Calculated properties

rev-vdW-DF2 run on ClCoS (C2/m) finished: average Co-site bond length (8 nearest neighbors) = 2.512 Å